Computed values

Al$_{2}$STe$_{2}$ [Imm2] / optB88-vdW / reciprocal of the direction-averaged inverse hole effective mass: 0.557 m0